Computed values

Compound; Symmetry; Case; Functional; Substitution energy [eV]
ScCu₂N₂Cl; P6̄m2, hexagonal; zirconium dopant on a scandium site (ZrSc), 1 in every 4 substituted; PET-OMat-S (machine-learned potential); -0.6